Computed values

Formula  Space group  Functional  Calculated bandgap energy [eV]
monoclinic BaSrS12  C2  HSE06  2.9